r2SCAN on HSE06 geometries run on baddeleyite-type HfO2, defect pair of Nb substituting for Hf and Sn substituting for Hf, charge 0, spin 1/2, about C1 symmetry, nucleus: O with 3 Hf at 2.14 to 2.25 Å and 1 Sn at 2.21 Å, 4.0 Å from the atom with the most spin finished: quadrupole coupling eQVzz/h of ¹⁷O = -2.00 MHz, net spin on the atom (in its Voronoi cell) = 0.007 electrons
DD-PBE0 on HSE06 geometries run on sapphire (Al2O3), defect pair of Mg substituting for Al and Zn substituting for Al, charge -1, spin 1/2, about C1 symmetry, nucleus: O with 3 Al at 1.82 to 1.96 Å and 1 Mg at 2.09 Å, 2.73 Å from the atom with the most spin (remark: HSE06, which gave the structure, may spread the hole too far; the sign means little, as η is near 1) finished: quadrupole coupling eQVzz/h of ¹⁷O = -1.79 MHz